DFT results

1. anatase TiO2 supercell of 8 formula units with 2 Ti replaced by Al and 1 O vacancy, lowest arrangement found, (101) film at 0% biaxial strain, space group P-1: r2SCAN+rVV10 (remark: not checked against measurements; the anatase cell is partly reconstructed; for one orientation of the dopants) average bond length at the Al sites 1.819 Å, min. Al bond length 1.778 Å, effective coordination number (ECoN) of Al 4.8, max. Al displacement from ideal site 0.30 Å, average bond length at the Ti sites 1.931 Å, min. Ti bond length 1.778 Å
2. 180° domain wall on the (10-10) plane in wurtzite Al0.667Ca0.167Si0.167N, zigzag IDB* wall, 1 random configuration, cell size 216 sites: r2SCAN+rVV10 mean Al bond length inside a domain 1.913 Å, mean Ca bond length inside a domain 2.244 Å, mean Si bond length inside a domain 1.793 Å, ⟨d(Al)⟩ at the DW 1.906 Å, ⟨d(Ca)⟩ at the DW 2.275 Å, ⟨d(Si)⟩ at the DW 1.779 Å
3. 180° domain wall on the (11-20) plane in wurtzite Al0.917Y0.083N, armchair polarity-inversion boundary, single sample of random alloy occupancy over 240 sites: r2SCAN+rVV10 mean Al bond length inside a domain 1.901 Å, mean Y bond length inside a domain 2.200 Å, ⟨d(Al)⟩ at the DW 1.894 Å, ⟨d(Y)⟩ at the DW 2.234 Å
4. TiO2 in the rutile structure with Al on 2 of the Ti sites and 1 O site left vacant in 8 formula units, lowest arrangement found, (110) film strained 50% of the way to the lattice of IrO2, space group Cm: r2SCAN+rVV10 (remark: not checked against measurements) average bond length at the Al sites 1.885 Å, min. Al bond length 1.796 Å, effective coordination number (ECoN) of Al 5.5, max. Al displacement from ideal site 0.31 Å, average bond length at the Ti sites 1.935 Å, min. Ti bond length 1.768 Å
5. 180° domain wall on the (10-10) plane in wurtzite Al0.741Mg0.130Zr0.130N, zigzag IDB* wall, 1 random configuration, cell size 216 sites: r2SCAN+rVV10 mean Al bond length inside a domain 1.905 Å, mean Mg bond length inside a domain 2.061 Å, mean Zr bond length inside a domain 2.071 Å, ⟨d(Al)⟩ at the DW 1.899 Å, ⟨d(Mg)⟩ at the DW 2.057 Å, ⟨d(Zr)⟩ at the DW 2.098 Å
6. the 180° domain wall on (10-10) in wurtzite AlN, the zigzag inversion boundary IDB*, at +3% biaxial strain across the polar axis: r2SCAN+rVV10 mean Al bond length inside a domain 1.918 Å, ⟨d(Al)⟩ at the DW 1.915 Å, Al mean bond length (moving domain wall, transition state) 1.929 Å
7. 180° domain wall on the (10-10) plane in wurtzite Al0.917Lu0.083N, zigzag IDB* wall, 1 random configuration, cell size 216 sites: r2SCAN+rVV10 mean Al bond length inside a domain 1.899 Å, mean Lu bond length inside a domain 2.132 Å, ⟨d(Al)⟩ at the DW 1.893 Å, ⟨d(Lu)⟩ at the DW 2.172 Å